* cubic manganese telluride in No. 225: HSE (remark: not the ground state) computed band-gap energy 0.0 eV; vs observed: MnTe (hexagonal, P63/mmc): optical gap = 1.25 eV (300 K, optical absorption and reflection)
* orthorhombic MnFePtNi in No. 47: LDA formation energy from the elements -0.1 eV/atom
* tetragonal Pb$_{2}$MoWO$_{8}$ in No. 82, -3% uniaxial strain along [110]: GGA-PBE atomic volume 16 Å³/atom
* ilmenite-type MnNiO$_{3}$, +3% uniaxial strain along [1-100]: PW91 (remark: not the ground state; doubtful) CBM effective mass 2.31 m_e
* Fe2CoPd in P4/mmm: PET-OMat-S (machine-learned potential) (remark: without LO-TO splitting) highest phonon wavenumber at q = 0 (without LO–TO splitting) 262 cm^-1
* CaCu5-type lanthanum pentanickel in No. 191, at 4 GPa: vdW-DF (remark: doubtful: the smearing may have much effect on the result) near-E$_{F}$ spin polarization -17.42 %, maximum local spin moment 0.220 Bohr magnetons
* Nb3Ga in Pm-3n, on the lattice of V3Ga: r²SCAN avg. NN distance r$_{NN}$ 2.450 angstrom, average distance from the Nb site to its 14 nearest neighbors 2.765 angstrom
* monoclinic SnGeSi$_{2}$O$_{8}$ in No. 5, -0.8% uniaxial strain along [100]: r²SCAN computed band-gap energy 4.1 eV
* monoclinic NbWIr$_{2}$O$_{8}$ in No. 6: AM05 density of states within about 0.4 eV of the Fermi energy 0.407 states/eV per atom
* tetragonal RuFe$_{2}$Ni in No. 123: GGA-PBEsol atomic volume 12 Å³/atom
* trigonal Cd$_{4}$SSe$_{2}$Te in No. 156, +1% biaxial strain in the (0001) plane: GGA-PBEsol total energy per atom referenced to zero strain 1.100 meV/atom, mean biaxial stress (tension positive) 0.752 GPa
* LiNbO3-type magnesium metastannate, -1% uniaxial strain along [0001]: GGA-PBEsol cell parameter a 5.268 angstrom, cell parameter along the c axis 13.90 angstrom, ρ 5.694 g/cc, avg. NN distance r$_{NN}$ 2.038 angstrom, minimum first-shell distance around O 2.037 angstrom, longest O–X distance (X = first-shell neighbor) 2.172 angstrom